DFT results

Task: estimate the rev-vdW-DF2 result for Al(CH2CHCH2)/RhAl(110) with mixed Al/Rh termination.
Answer: minimum adsorbate–surface Al–Rh distance 2.44 Å, shortest Al-Al bond length at the adsorbate/surface interface 2.88 Å, longest C–H bond in the adsorbed species 1.10 Å, longest carbon-carbon bond length in the adsorbate 1.48 Å and d_Al–C of the adsorbed species 1.99 Å